DFT results

* monoclinic B₆N₃AsP₂ (space group No. 8), (001) in-plane biaxial strain of +3%, no out-of-plane cell relaxation: DFT (PBEsol) mean nearest-neighbour distance 1.706 Å, d_min(B–first shell) 1.580 Å, d_max from B to its first coordination shell 1.943 Å